DFT results

Calculations on MgGeSb₂O₈ (#12) with MACE-MPA-0+D3(BJ) (machine-learned potential) yield a cell volume per atom of 12.4 Å³/atom.
Calculations on Al₄Ga₂P₃As₃ (#156) with PBEsol yield a cell volume per atom of 21.5 Å³/atom.